First-principles data

r2SCAN+rVV10 predicts that Cu2MgGeTe4(101) surface (No. 121) (terminated by half a plane of Mg, with Te beneath, from the bulk band edges) has an electron affinity of 4.76 eV.

HSE06 gives the (100) surface of Na2MgCl4 (Pbam) (ending in Cl over Cl and Na, from the bulk band edges) an electron affinity of 1.99 eV.

HSE06 gives the (10-11) surface of Ba3Y4O9 (R32) (ending in O over O and Ba, from the bulk band edges) an electron affinity of 0.64 eV.

HSE06 gives Sr3Se2S(001) surface (No. 71) (Se-terminated, with Sr beneath, from the bulk band edges) an electron affinity of 2.24 eV.

HSE06 predicts that C3H8Cl5N2NaO2Os(100) surface (No. 2) (H-terminated, with H, C (out of CHN), N (out of HNClO), Cl, C, HClO (out of HNClO), H, HN (out of CHN), C, NaOs and H beneath, from the bulk band edges) has an electron affinity of 4.35 eV.

HSE06 gives a (001) slab of lithium tantalum oxide Li3TaO4 (No. 13) (Li3TaO4-terminated, with Li3TaO4 beneath, from the bulk band edges) an electron affinity of 1.56 eV.

r2SCAN+rVV10 gives a (101) slab of silver copper indium telluride Ag3CuIn4Te8 (No. 81) (AgCu-terminated, with 2 Te and Ag beneath, from the bulk band edges) an electron affinity of 4.57 eV.

HSE06 gives the (010) surface of KBiP2S7 (P21/c) (ending in S over KS, from the bulk band edges) an electron affinity of 3.01 eV.